Computed values

Formula  Symmetry  System  Method  Result
NaCrSe2  R-3m  -  DFT-PBEsol  lowest ω_opt(Γ) (< 0 if imaginary) 125.5 1/cm
zirconium platinum sulfide (ZrPtS4)  P2/m  under uniaxial strain of +2% in the [001] direction  PBE+D3(BJ)  lowest ω_opt(Γ) (< 0 if imaginary) -121.3 1/cm
TiSiO4  F-43m  -  DFT-PBE  lowest ω_opt(Γ) (< 0 if imaginary) 23.00 1/cm; relative permittivity ε_r (electronic contribution, averaged over directions) 2.600; long-wavelength index of refraction (isotropic average) 1.612; n_e − n_o 0.000
Li-Ag-Sn compound Li2AgSn  Fm-3m  -  DFT (LDA)  lowest ω_opt(Γ) (< 0 if imaginary) 88.41 1/cm
Si2GeSn  P-4m2  -  PET-MAD-S 1.6 (machine-learned potential)  lowest ω_opt(Γ) (< 0 if imaginary) 86.46 1/cm
tetragonal SrTiO3  I4/mcm  -  DFT (LDA)  lowest ω_opt(Γ) (< 0 if imaginary) 23.27 1/cm
hcp Ru  P63/mmc  -  GFN1-xTB (tight binding)  lowest ω_opt(Γ) (< 0 if imaginary) 157.7 1/cm
HfZrS2Se2  Pm  -  PET-OMat-S+D3(BJ) (machine-learned potential)  lowest ω_opt(Γ) (< 0 if imaginary) 68.41 1/cm